Simulation summary

| crystal | system | functional | remark | result |
|---|---|---|---|---|
| germanium dangling bond with two Ge neighbors and one O neighbor, near the interface between Ge(001) and GeO2 | 0.9 Å into the Ge from interface 1, total charge 0, reaction: Ge• + HF → Ge-F + H | RPBE | one path at one site in one model; a route with other bond changes is lower; an end point may not be fully relaxed; the climb out of an intermediate well exceeds this barrier; more than one step, with one saddle converged; the path dips below its end; not checked against measurements | reverse barrier 0.02 eV |
| bare α-Al2O3(0001) | ligand transfer O* + COF2 → O-COF* + F*, which hands F to a top Al atom (originally bonded to 3 O), 1.37 nm² cell | rev-vdW-DF2//r²SCAN+rVV10 | not checked against measurements; a barrierless path may exist; a higher saddle may lie on the way; the saddle covers only a later part of the step; the saddle covers only part of the step | reverse barrier 1.21 eV |
| an O vacancy near the interface of nitrided SiO2 on the polar faces of 4H-SiC | 0.6 Å into the amorphous SiO2 from interface 2, the C face, (000-1), of 4H-SiC against nitrided SiO2, total charge 0, reaction: Si-C + H2 → Si-H + H-C | r2SCAN | one path at one site in one model; may include a change elsewhere in the stack; not checked against measurements | reverse barrier 2.38 eV |
| Ge(111) with one H on each top Ge atom | etch step (*Ge)SiI3 + I(g) → *Ge• + SiI4(g) (I• breaking the last Si-Ge back bond, from the Si side), 1.25 nm² cell | r²SCAN+rVV10 | this method missed its lab check on barriers; a barrierless path may exist; its electronic state is in doubt; semilocal DFT tends to lower or remove radicals' barriers | reverse barrier (from the adsorbed products) 0.85 eV |
| α-cristobalite SiO2(101) with 4.9 single silanols per nm² | etch step (*NH)SiF(CH3)2 + HCl(g) → *NH2 + SiClF(CH3)2(g) (HCl breaking the last Si-N back bond), 1.63 nm² cell | RPBE//r²SCAN+rVV10 | r2SCAN+rVV10 missed its lab check on barriers; a higher saddle may lie on the way; the saddle covers only a later part of the step; the saddle covers only part of the step | reverse barrier (from the adsorbed products) 0.89 eV |
| H-terminated Si(110) (one H per surface Si atom) | etch step (*Si)(*SiH)2Si(OH) + H2O(g) + NH3(g) → (*SiH)2Si(OH)2 + *SiH + NH3(g) (H2O breaking the Si-Si back bond, with NH3 as the proton's relay), 1.25 nm² cell | HSE06-D3(BJ)//r²SCAN+rVV10 with a ωB97M-V cluster correction | r2SCAN+rVV10 missed its lab check on barriers; a higher saddle may lie on the way; the saddle covers only a later part of the step; the saddle covers only part of the step | reverse barrier (from the adsorbed products) 1.56 eV |
| uncovered Ir(111) surface | reaction CoCp2 → Co(C5H5)* + C5H5* (dissociative adsorption), 1.02 nm² cell | r²SCAN+rVV10 | this method missed its lab check on barriers; a higher saddle may lie on the way; the saddle covers only a later part of the step; the saddle covers only part of the step; the saddle may be that of another motion | reverse barrier 2.89 eV |
| LaF3(0001) | ligand transfer F* + SiF2Cl2 → Cl* + SiF3Cl, which hands Cl to a top La atom (originally bonded to 9 F), 1.33 nm² cell | RPBE//r²SCAN+rVV10 | r2SCAN+rVV10 missed its lab check on barriers; a higher saddle may lie on the way; other bonds change too; the saddle covers only part of the step | reverse barrier (from the adsorbed products) 0.71 eV |